P replacing Al at the coincidence interface of RuAl(110) with O-terminated α-quartz SiO2(0001) (Γ = 1/1.26 atoms/nm², 10:6 interface supercell, twisted by 0°, SiO2 lattice strained 1.1% and -1%) was studied in RPBE (remark: not checked against measurements; an idealized interface, with no sites tried inside the SiO2; the partner has distorted; the host has moments that may be an artifact; the interface was relaxed in a higher electronic state), where its solute segregation energy to the energetically preferred site from a substitutional site in bulk RuAl (negative if bound) equals -0.43 eV.